DFT results

monoclinic HfO$_{2}$ in P2$_{1}$/c, Hg at the Hf position (HgHf), ground-state structure at each charge state q by HSE06 (remark: not checked against measurements) -> (-/0) thermodynamic transition level above the valence band edge 1.38 eV, shift per unit pressure of the (0/-1) defect level measured from the valence band edge, E$_{T}$ − E$_{V}$ -7 meV/GPa, pressure derivative of the (0/-1) level depth below the conduction-band minimum 7 meV/GPa
CH$_{3}$CH(CH$_{3}$)OH(ads) → CH$_{3}$CH(CH$_{3}$)O(ads) + H(ads) on TiN(100) with mixed N/Ti termination by r²SCAN+rVV10//rev-vdW-DF2 (remark: the same calculation in rev-vdW-DF2 missed its lab check) -> energy barrier for the surface reaction from the adsorbed initial state 0.35 eV, E$_{a}$,app (from the gas-phase reactant) -0.59 eV
isolated neutral Ne–W atom pair, lowest electronic state found, relative to the separated-atom limit by scalar-relativistic ωB97M-V (remark: not checked against measurements; lacks spin-orbit coupling, which matters here) -> V(r = 0.8 Å) 195.6 eV, V(r = 0.9 Å) 121.1 eV, V(r = 1 Å) 77.36 eV, V(r = 1.1 Å) 50.25 eV, V(r = 1.2 Å) 33.08 eV, V(r = 1.3 Å) 21.52 eV
AlN(0001) surface terminated by NH$_{2}$ on three quarters of the top Al and by NH$_{3}$ on the remaining quarter, reaction Ru(chd)(CO)3 → Ru(chd)(CO)2* + CO (Ru(chd)(CO)3 = tricarbonyl(1,3-cyclohexadiene)ruthenium), 1.00 nm² supercell by r²SCAN+rVV10 (remark: this method missed its lab check on barriers; the polar slab has an unscreened field) -> energy barrier with respect to the adsorbed state 2.12 eV, transition-state energy referenced to the reactants at infinite separation 1.49 eV
amorphous SiO$_{2}$ with 4.1 OH/nm², band of the symmetric C-H stretch of CH3 bonded to Si (3 modes per cell) at the reacting site after the step O-H* + SiMe3(OEt) → O-SiMe3* + EtOH, cell area 1.5 nm² by PBEsol (remark: not checked against measurements; one small patch, and a learned potential made the glass; the product may have lower forms; rough, from few k-points) -> in-plane infrared intensity I$_{x}$ + I$_{y}$ per cell 4.3 km/mol
a-In-Ga-Zn-O (In:Ga:Zn = 1:3:6) containing an O_i defect, charge -1, with O bonded to Zn at 1.96 Å, Zn at 2.15 Å, Ga at 2.16 Å, In at 2.30 Å, Zn at 2.35 Å by r2SCAN (remark: a learned potential made the glass) -> Bader partial charge on that oxygen -1.11 e
Si$_{0.5}$Ge$_{0.5}$(100) (2×1) reconstruction with one Cl on each atom of the dimers, etch step (*Ge)2GeCl2 + HCl(g) → (*Ge)GeCl3 + *GeH (HCl breaking the Ge-Ge back bond; once the site has reacted with 1 Cl2), at a site where one Ge atom starts bonded to Cl at 2.14, Cl at 2.25, Ge at 2.43, Ge at 2.53 Å, 1.22 nm² cell by r²SCAN+rVV10 (remark: not checked against measurements; includes the strain of a crowded layer; one random arrangement of the alloy) -> ΔE$_{ads}$ before reaction (negative if bound) -0.28 eV, energy of the product relative to the separated reactants -0.73 eV
gaseous NiCl, name: nickel monochloride by ωB97M-V//ωB97X-D3(BJ) (remark: not checked against measurements; an electronic state is unsure; a ground state's spin is unsure) -> EA (adiabatic) 1.34 eV